non-crystalline In–Ga–Zn oxide with [In]:[Ga]:[Zn] = 1:4:1, O atom (bonded to 1 In, 1 Ga and 1 Zn at 1.82 to 2.10 Å), defect-free quenched configuration #7 by LAK on r²SCAN geometries (remark: such values missed their lab check; a learned potential made the glass) => oxygen-17 quadrupolar coupling C_Q 5.17 MHz
a-In-Ga-O (cation ratio In:Ga = 1:2), O atom (bonded to 1 In and 2 Ga; 3.39 Å from the defect) at an O vacancy holding two H (charge 0; as two H on metals; the missing O was bonded to 1 In and 2 Ga; nearest metals Ga at 2.0 Å, Ga at 2.2 Å, In at 2.3 Å, Ga at 2.8 Å and Ga at 3.5 Å) by LAK on r²SCAN geometries (remark: such values missed their lab check; a learned potential made the glass) => oxygen-17 quadrupolar coupling C_Q 4.43 MHz
a-In-Zn-O (cation ratio In:Zn = 2:1), O atom (bonded to 2 In and 2 Zn at 1.93 to 2.32 Å), defect-free quenched configuration #7 by r²SCAN with semicore states (remark: such values missed their lab check; a learned potential made the glass) => oxygen-17 quadrupolar coupling C_Q -3.41 MHz
a-In-Ga-O (cation ratio In:Ga = 2:1), O atom (bonded to 2 In and 1 Ga; 3.20 Å from the defect) at an O vacancy holding one H (charge +1; as H on metal; the missing O was bonded to 4 In; nearest metals In at 2.2 Å, In at 2.2 Å, In at 2.4 Å, In at 2.6 Å and In at 3.6 Å) by LAK on r²SCAN geometries (remark: such values missed their lab check; a learned potential made the glass) => oxygen-17 quadrupolar coupling C_Q 3.55 MHz
a-In-Zn-O (cation ratio In:Zn = 5:1), O atom (bonded to 3 In and 1 Zn; 3.84 Å from the defect) at an O vacancy holding one H (charge -1; as H on metal; the missing O was bonded to 4 In; nearest metals In at 1.9 Å, In at 2.0 Å, In at 2.3 Å, In at 2.9 Å and Zn at 3.7 Å) by LAK on r²SCAN geometries (remark: such values missed their lab check; a learned potential made the glass; it may ionize in a larger cell; metals trap two of the electrons, and in HSE06 such forms are almost never as stable as charge +1) => oxygen-17 quadrupolar coupling C_Q -1.39 MHz
non-crystalline In–Ga–Zn oxide with [In]:[Ga]:[Zn] = 1:1:2, O atom (bonded to 2 In, 1 Ga and 1 Zn; 3.11 Å from the defect) at an O vacancy (charge 0; the missing O was bonded to 1 In, 1 Ga and 2 Zn; nearest metals Zn at 1.8 Å, In at 1.9 Å, Zn at 1.9 Å, Ga at 2.5 Å and Zn at 3.4 Å) by HSE06 on r²SCAN geometries (remark: such values missed their lab check; a learned potential made the glass) => oxygen-17 quadrupolar coupling C_Q -2.25 MHz
a-In-Zn-O (cation ratio In:Zn = 1:2), O atom (bonded to 2 In and 1 Zn at 1.93 to 2.12 Å), defect-free quenched configuration #7 by r²SCAN with semicore states (remark: such values missed their lab check; a learned potential made the glass; the sign means little, as η is near 1) => oxygen-17 quadrupolar coupling C_Q 5.17 MHz
a-Ga-Zn-O (cation ratio Ga:Zn = 1:5), O atom (bonded to 4 Zn at 1.86 to 2.08 Å), defect-free quenched configuration #4 by LAK on r²SCAN geometries (remark: such values missed their lab check; a learned potential made the glass) => oxygen-17 quadrupolar coupling C_Q 2.61 MHz
amorphous In-Ga-Zn oxide (In:Ga:Zn = 3:2:1), O atom (bonded to 1 In and 1 Ga; to 2 In and 1 Ga without the defect; 2.73 Å from the defect) at an O vacancy holding one H (charge +1; as H on metal; the missing O was bonded to 2 In and 2 Ga; nearest metals Ga at 1.8 Å, Ga at 2.1 Å, In at 2.5 Å, In at 2.6 Å and In at 3.6 Å) by LAK on r²SCAN geometries (remark: such values missed their lab check; a learned potential made the glass) => oxygen-17 quadrupolar coupling C_Q 5.74 MHz
amorphous-phase In₂O₃, O atom (bonded to 4 In; 1.82 Å from the defect) at an O vacancy holding two H (charge +2; as one H on metal and a hydroxyl; the missing O was bonded to 3 In; nearest metals In at 2.2 Å, In at 2.3 Å, In at 2.4 Å, In at 3.2 Å and In at 3.2 Å) by r2SCAN (remark: such values missed their lab check; a learned potential made the glass) => oxygen-17 quadrupolar coupling C_Q -3.03 MHz, ηQ 0.41
amorphous In-Ga-Zn oxide (In:Ga:Zn = 3:1:1), O atom (bonded to 2 In, 1 Ga and 1 Zn; 3.55 Å from the defect) at an O vacancy (charge 0; the missing O was bonded to 3 In and 1 Zn; nearest metals In at 2.0 Å, In at 2.1 Å, Zn at 2.5 Å, In at 2.7 Å and Zn at 2.9 Å) by LAK on r²SCAN geometries (remark: such values missed their lab check; a learned potential made the glass; it may ionize in a larger cell; the sign means little, as η is near 1) => oxygen-17 quadrupolar coupling C_Q -2.03 MHz
amorphous In-Ga-Zn oxide (In:Ga:Zn = 1:3:6), O atom (bonded to 2 Ga and 1 Zn; 3.09 Å from the defect) at an O vacancy holding one H (charge -1; as H on metal; the missing O was bonded to 2 Ga and 1 Zn; nearest metals Ga at 1.7 Å, Zn at 1.9 Å, Ga at 2.5 Å, Zn at 3.2 Å and Ga at 3.3 Å) by LAK on r²SCAN geometries (remark: such values missed their lab check; a learned potential made the glass; it may ionize in a larger cell; metals trap two of the electrons, and in HSE06 such forms are almost never as stable as charge +1) => oxygen-17 quadrupolar coupling C_Q -4.26 MHz
amorphous In-Zn oxide (In:Zn = 1:5), O atom (bonded to 2 In and 3 Zn; 3.71 Å from the defect) at an O vacancy holding two H (charge +2; as one H on metal and a hydroxyl; the missing O was bonded to 2 In and 2 Zn; nearest metals Zn at 1.8 Å, In at 2.4 Å, In at 2.4 Å, Zn at 2.8 Å and Zn at 3.6 Å) by r2SCAN (remark: such values missed their lab check; a learned potential made the glass) => oxygen-17 quadrupolar coupling C_Q -1.36 MHz, ηQ 0.83
amorphous In-Ga-Zn oxide (In:Ga:Zn = 2:3:1), O atom (bonded to 1 In and 2 Ga; 3.31 Å from the defect) at interstitial H (charge -1; as a hydroxyl; nearest metals In at 2.3 Å, Ga at 2.5 Å, Ga at 2.6 Å, Ga at 2.7 Å and Zn at 3.0 Å) by r2SCAN (remark: such values missed their lab check; a learned potential made the glass; metals trap two of the electrons, and in HSE06 such forms are almost never as stable as charge +1; includes a lasting rearrangement of the glass) => oxygen-17 quadrupolar coupling C_Q 5.79 MHz, ηQ 0.40
amorphous In-Ga-Zn oxide (In:Ga:Zn = 1:1:4), O atom (bonded to 2 In and 2 Zn; 3.44 Å from the defect) at an O vacancy holding one H (charge -1; as H on metal; the missing O was bonded to 1 In and 2 Zn; nearest metals Zn at 1.6 Å, Zn at 1.8 Å, In at 1.8 Å, Zn at 2.8 Å and In at 2.9 Å) by HSE06 on r²SCAN geometries (remark: such values missed their lab check; a learned potential made the glass; metals trap two of the electrons, and in HSE06 such forms are almost never as stable as charge +1) => oxygen-17 quadrupolar coupling C_Q -3.35 MHz
a-Ga-Zn-O (cation ratio Ga:Zn = 1:1), O atom (bonded to 2 Ga and 1 Zn at 1.85 to 1.92 Å), defect-free quenched configuration #4 by r²SCAN with semicore states (remark: such values missed their lab check; a learned potential made the glass) => oxygen-17 quadrupolar coupling C_Q 5.94 MHz
non-crystalline In–Ga–Zn oxide with [In]:[Ga]:[Zn] = 1:2:1, O atom (bonded to 3 Ga at 1.80 to 1.97 Å), defect-free quenched configuration #8 by r²SCAN with semicore states (remark: such values missed their lab check; a learned potential made the glass) => oxygen-17 quadrupolar coupling C_Q 5.74 MHz
a-Ga-Zn-O (cation ratio Ga:Zn = 1:2), O atom (bonded to 2 Ga and 2 Zn; 3.19 Å from the defect) at interstitial H (charge +1; as a hydroxyl; nearest metals Zn at 2.4 Å, Zn at 2.5 Å, Zn at 2.6 Å, Zn at 3.2 Å and Zn at 3.2 Å) by LAK on r²SCAN geometries (remark: such values missed their lab check; a learned potential made the glass) => oxygen-17 quadrupolar coupling C_Q 3.68 MHz
a-In-Ga-O (cation ratio In:Ga = 3:1), O atom (bonded to 4 In; 3.82 Å from the defect) at interstitial H (charge -1; as a hydroxyl; nearest metals In at 2.5 Å, In at 2.5 Å, In at 2.6 Å, In at 2.8 Å and In at 3.2 Å) by HSE06 on r²SCAN geometries (remark: such values missed their lab check; a learned potential made the glass; metals trap two of the electrons, and in HSE06 such forms are almost never as stable as charge +1; includes a lasting rearrangement of the glass) => oxygen-17 quadrupolar coupling C_Q -3.76 MHz
a-Ga-Zn-O (cation ratio Ga:Zn = 2:1), O atom (bonded to 2 Ga and 1 Zn; 3.02 Å from the defect) at an O vacancy (charge 0; the missing O was bonded to 2 Ga and 1 Zn; nearest metals Zn at 1.3 Å, Ga at 1.6 Å, Ga at 2.8 Å, Ga at 3.2 Å and Ga at 3.5 Å) by HSE06 on r²SCAN geometries (remark: such values missed their lab check; a learned potential made the glass; includes a lasting rearrangement of the glass) => oxygen-17 quadrupolar coupling C_Q 4.13 MHz
a-Ga-Zn-O (cation ratio Ga:Zn = 5:1), O atom (bonded to 3 Ga; 3.68 Å from the defect) at an O vacancy with one H 2.9 Å away (charge -1; as H on metal; the missing O was bonded to 3 Ga; the metals nearest to the vacant site are Ga at 1.6 Å, Ga at 1.6 Å, Ga at 2.1 Å, Ga at 3.4 Å and Ga at 3.4 Å) by HSE06 on r²SCAN geometries (remark: such values missed their lab check; a learned potential made the glass; metals trap two of the electrons) => oxygen-17 quadrupolar coupling C_Q 5.84 MHz
amorphous-phase Ga₂O₃, O atom (bonded to 2 Ga; 3.18 Å from the defect) at an O vacancy (charge +2; the missing O was bonded to 3 Ga; nearest metals Ga at 1.6 Å, Ga at 2.5 Å, Ga at 2.7 Å, Ga at 3.2 Å and Ga at 3.3 Å) by HSE06 on r²SCAN geometries (remark: such values missed their lab check; a learned potential made the glass) => oxygen-17 quadrupolar coupling C_Q -6.30 MHz
amorphous-phase InGaZnO₄, O atom (bonded to 1 Ga and 3 Zn; 2.44 Å from the defect) at an O vacancy with one H 2.4 Å away (charge -1; as H on metal; the missing O was bonded to 3 In and 1 Ga; the metals nearest to the vacant site are Ga at 1.4 Å, In at 1.9 Å, In at 2.1 Å, In at 2.5 Å and Ga at 3.4 Å) by r2SCAN (remark: such values missed their lab check; a learned potential made the glass; it may ionize in a larger cell; metals trap two of the electrons, and in HSE06 such forms are almost never as stable as charge +1) => oxygen-17 quadrupolar coupling C_Q -3.29 MHz, ηQ 0.23
a-In-Ga-O (cation ratio In:Ga = 1:5), O atom (bonded to 1 In and 2 Ga; 2.92 Å from the defect) at an O vacancy holding one H (charge +1; as H on metal; the missing O was bonded to 3 Ga; nearest metals Ga at 1.8 Å, Ga at 2.0 Å, Ga at 2.1 Å, Ga at 3.1 Å and Ga at 3.6 Å) by r2SCAN (remark: such values missed their lab check; a learned potential made the glass) => oxygen-17 quadrupolar coupling C_Q 5.06 MHz, ηQ 0.41
amorphous In-Zn oxide (In:Zn = 1:3), O atom (bonded to 1 In and 3 Zn; 3.61 Å from the defect) at an O vacancy with one H 2.5 Å away (charge -1; as H on metal; the missing O was bonded to 1 In and 3 Zn; the metals nearest to the vacant site are Zn at 1.5 Å, Zn at 1.7 Å, In at 2.1 Å, Zn at 2.1 Å and Zn at 3.1 Å) by LAK on r²SCAN geometries (remark: such values missed their lab check; a learned potential made the glass; it may ionize in a larger cell; metals trap two of the electrons, and in HSE06 such forms are almost never as stable as charge +1) => oxygen-17 quadrupolar coupling C_Q 2.91 MHz
non-crystalline In–Ga–Zn oxide with [In]:[Ga]:[Zn] = 4:1:1, O atom (bonded to 3 In and 1 Ga; 3.60 Å from the defect) at interstitial H (charge -1; as a hydroxyl; nearest metals Zn at 2.4 Å, In at 2.7 Å, In at 3.1 Å, Ga at 3.1 Å and Ga at 3.2 Å) by HSE06 on r²SCAN geometries (remark: such values missed their lab check; a learned potential made the glass; it may ionize in a larger cell; metals trap two of the electrons, and in HSE06 such forms are almost never as stable as charge +1; includes a lasting rearrangement of the glass) => oxygen-17 quadrupolar coupling C_Q -2.75 MHz
amorphous In-Ga-Zn oxide (In:Ga:Zn = 10:1:1), O atom (bonded to 4 In; 3.56 Å from the defect) at interstitial H (charge -1; as a hydroxyl; nearest metals In at 2.4 Å, In at 2.7 Å, In at 2.8 Å, Ga at 2.9 Å and In at 3.4 Å) by LAK on r²SCAN geometries (remark: such values missed their lab check; a learned potential made the glass; the structure isn't a minimum in HSE06; it may ionize in a larger cell; metals trap two of the electrons, and in HSE06 such forms are almost never as stable as charge +1; includes a lasting rearrangement of the glass) => oxygen-17 quadrupolar coupling C_Q 1.87 MHz
non-crystalline In–Ga–Zn oxide with [In]:[Ga]:[Zn] = 5:1:6, O atom (bonded to 3 In and 1 Ga; 3.04 Å from the defect) at an O vacancy (charge +2; the missing O was bonded to 3 In; nearest metals In at 2.1 Å, In at 2.3 Å, In at 2.4 Å, In at 3.0 Å and In at 3.2 Å) by r2SCAN (remark: such values missed their lab check; a learned potential made the glass) => oxygen-17 quadrupolar coupling C_Q -1.98 MHz, ηQ 0.66
non-crystalline In–Ga–Zn oxide with [In]:[Ga]:[Zn] = 1:3:2, O atom (bonded to 2 Ga and 1 Zn; 2.15 Å from the defect) at interstitial H (charge +1; as a hydroxyl; nearest metals Ga at 2.4 Å, In at 2.6 Å, Ga at 2.7 Å, Zn at 2.9 Å and Ga at 3.2 Å) by HSE06 on r²SCAN geometries (remark: such values missed their lab check; a learned potential made the glass) => oxygen-17 quadrupolar coupling C_Q 5.55 MHz
non-crystalline In–Ga–Zn oxide with [In]:[Ga]:[Zn] = 2:1:1, O atom (bonded to 3 In at 2.07 to 2.17 Å), defect-free quenched configuration #8 by r²SCAN with semicore states (remark: such values missed their lab check; a learned potential made the glass) => oxygen-17 quadrupolar coupling C_Q 5.38 MHz
non-crystalline In–Ga–Zn oxide with [In]:[Ga]:[Zn] = 2:1:3, O atom (bonded to 1 In and 3 Zn; 1.75 Å from the defect) at an O vacancy (charge +2; the missing O was bonded to 2 In and 2 Zn; nearest metals Zn at 1.8 Å, In at 2.6 Å, Zn at 2.6 Å, In at 2.7 Å and In at 3.4 Å) by HSE06 on r²SCAN geometries (remark: such values missed their lab check; a learned potential made the glass; includes a lasting rearrangement of the glass; the sign means little, as η is near 1) => oxygen-17 quadrupolar coupling C_Q 2.82 MHz